Pm-3m NiAl(110) on P63/mmc Hf(0001), fit 2 by r2SCAN+rVV10 → work of separation 3.88 J/m², shortest distance across 2.52 Å, contact potential 0.218 eV
BeO(0001)A (P6₃mc) deposited on WS₂(0001) (P6₃/mmc) by r2SCAN+rVV10 → work of separation 0.374 J/m², shortest distance across 2.94 Å, interface dipole 0.0764 eV
C2/c Cu6Sn5(001) on Pnma NiSi(111) by r2SCAN+rVV10 → work of separation 2.55 J/m², shortest distance across 2.30 Å, contact potential -0.0662 eV
SrSiO₃(101̄) (C2/c) deposited on Y₃TaO₇(110) (C222₁) by r2SCAN+rVV10 → work of separation 1.20 J/m², shortest distance across 1.70 Å, interface dipole 0.0217 eV
CrO₂(100) (P4₂/mnm) deposited on Al(100) (Fm3̄m) by r2SCAN+rVV10 → work of separation 3.94 J/m², shortest distance across 1.72 Å, contact potential 2.07 eV
MgCl₂(0001) (P3̄m1) deposited on AgGaTe₂(101) (I4̄2d) by r2SCAN+rVV10 → work of separation 0.137 J/m², shortest distance across 3.53 Å, interface dipole -0.0656 eV
HfB₁₂(100) (Fm3̄m) deposited on 4H SiC(112̄0) by r2SCAN+rVV10 (remark: this method failed a lab check: work of separation) → work of separation 3.69 J/m²
ZnO(101̄0) (P6₃mc) deposited on Ba₂ZrS₄(001) (I4/mmm) by r2SCAN+rVV10 → work of separation 1.46 J/m², shortest distance across 2.32 Å, interface dipole 1.44 eV
Pm-3m FeRh(111) on P63/mmc InSe(0001) by r2SCAN+rVV10 (remark: this method failed a lab check: work of separation) → work of separation 1.14 J/m²
LiF(100) (Fm3̄m) deposited on BaZnF₄(010) (Cmc2₁) by r2SCAN+rVV10 → work of separation 0.536 J/m², shortest distance across 1.93 Å, interface dipole -0.0460 eV
BaS(100) (Fm3̄m) deposited on PdS(001) (P4₂/m) by r2SCAN+rVV10 → work of separation 0.924 J/m², shortest distance across 2.28 Å, interface dipole -1.56 eV
La₂O₂S(0001) (P3̄m1) deposited on LaSb₅O₁₂(101̄1) (R3̄m) by r2SCAN+rVV10 → work of separation 0.637 J/m², shortest distance across 1.88 Å, interface dipole -1.36 eV
Na₂Se(110) (Fm3̄m) deposited on Sm₂O₂Se(011̄1) (P3̄m1) by r2SCAN+rVV10 → work of separation 0.521 J/m², shortest distance across 2.31 Å, interface dipole -0.396 eV
Y₄C₅(010) (Pbam) deposited on BN(0001) (P6₃/mmc), coincidence cell 2 by r2SCAN+rVV10 (remark: this method failed a lab check: work of separation) → work of separation 0.613 J/m²
ScAlN₂(110) (Pmc2₁) [wurtzite (10-10)] deposited on ZnSe(110) (F4̄3m) by r2SCAN+rVV10 → work of separation 0.995 J/m², shortest distance across 1.95 Å, interface dipole -1.34 eV
HoAs(100) (Fm3̄m) deposited on ScF₃(110) (Pm3̄m), coincidence cell 3 by r2SCAN+rVV10 (remark: this method failed a lab check: work of separation) → work of separation 0.718 J/m²